(001)-oriented InSn$_2$Se$_2$Br surface (P2$_1$/m)
functional: r2SCAN+rVV10
ionization potential: 4.42 eV

LiGe$_{10}$MoTe$_8$Se$_4$ (P3m1)
functional: r2SCAN+rVV10
ρ$_{calc}$: 5.96 g/cm3
energy above the convex hull of competing phases: 109 meV atom⁻¹
cohesive energy: 3.45 eV per atom

(100)-oriented intermetallic Rh$_2$TiIn surface (I4/mmm)
functional: r2SCAN meta-GGA
γ$_{surf}$: 1.98 J m-2

ScHf3C4 (P21/m)
functional: r2SCAN meta-GGA
formation energy: -0.95 eV per atom